Simulation summary

Within RPBE//rev-vdW-DF2, *CH3CH → *CH2CH + *H over Ru(0001) is found to have an activation energy from the adsorbed reactant of 0.48 eV.